{"compound": "PdTiF6", "space_group": "Fm-3m", "method": "DFT-r2SCAN", "highest magnetic moment on any atom [μB]": 1.46, "spontaneous magnetization [T]": 0.00, "energy change from FM to the most stable non-FM ordering [meV per magnetic atom]": -18}
{"compound": "AlMo3O6", "space_group": "R32, #155", "method": "DFT-r2SCAN", "remark": "the magnetic order is undecided", "highest magnetic moment on any atom [μB]": 0.46, "spontaneous magnetization [T]": 0.00, "absolute value of the spin polarization at EF [%]": 6, "energy change from FM to the most stable non-FM ordering [meV per magnetic atom]": -3}
{"compound": "Ba3MoS6", "space_group": "Pbcn, #60", "method": "DFT-r2SCAN", "highest magnetic moment on any atom [μB]": 1.11, "spontaneous magnetization [T]": 0.00, "energy change from FM to the most stable non-FM ordering [meV per magnetic atom]": -3}
{"compound": "Ca3Sb", "space_group": "P4/nmm, #129", "method": "DFT-r2SCAN", "remark": "the magnetic order is undecided", "highest magnetic moment on any atom [μB]": 0.07, "spontaneous magnetization [T]": 0.00, "absolute value of the spin polarization at EF [%]": 28}
{"compound": "Ti4Mn4N", "space_group": "P4/mmm, #123", "method": "DFT-r2SCAN", "remark": "the magnetic order is undecided", "highest magnetic moment on any atom [μB]": 3.28, "spontaneous magnetization [T]": 0.00, "absolute value of the spin polarization at EF [%]": 0.00}
{"compound": "Sn2VO3(BO3)", "space_group": "P-1, #2", "method": "r2SCAN+rVV10", "remark": "the magnetic order is undecided", "highest magnetic moment on any atom [μB]": 1.60, "spontaneous magnetization [T]": 0.20, "energy change from FM to the most stable non-FM ordering [meV per magnetic atom]": 0.0}
{"compound": "YFeSc2O6", "space_group": "Ibca, #73", "method": "r2SCAN+U", "highest magnetic moment on any atom [μB]": 4.02, "spontaneous magnetization [T]": 0.00, "energy change from FM to the most stable non-FM ordering [meV per magnetic atom]": -4}
{"compound": "MnPd4H", "space_group": "C222", "method": "DFT-r2SCAN", "highest magnetic moment on any atom [μB]": 4.20, "spontaneous magnetization [T]": 0.73, "absolute value of the spin polarization at EF [%]": 46, "energy change from FM to the most stable non-FM ordering [meV per magnetic atom]": 14}
{"compound": "FePd6Au", "space_group": "C2/m, #12", "method": "DFT-r2SCAN", "highest magnetic moment on any atom [μB]": 3.59, "spontaneous magnetization [T]": 0.48, "absolute value of the spin polarization at EF [%]": 46, "energy change from FM to the most stable non-FM ordering [meV per magnetic atom]": 19}
{"compound": "ZnScMoS4", "space_group": "Imma, #74", "method": "DFT-r2SCAN", "highest magnetic moment on any atom [μB]": 1.85, "spontaneous magnetization [T]": 0.00, "energy change from FM to the most stable non-FM ordering [meV per magnetic atom]": -107}
{"compound": "Mn2Co12P7", "space_group": "R-3, #148", "method": "DFT-r2SCAN", "remark": "the magnetic order is undecided", "highest magnetic moment on any atom [μB]": 2.82, "spontaneous magnetization [T]": 0.00, "absolute value of the spin polarization at EF [%]": 0.00, "energy change from FM to the most stable non-FM ordering [meV per magnetic atom]": -3}
{"compound": "diiron silicide", "space_group": "P-3m1, #164", "method": "DFT-r2SCAN", "highest magnetic moment on any atom [μB]": 2.83, "spontaneous magnetization [T]": 0.00, "absolute value of the spin polarization at EF [%]": 0.00, "energy change from FM to the most stable non-FM ordering [meV per magnetic atom]": -27}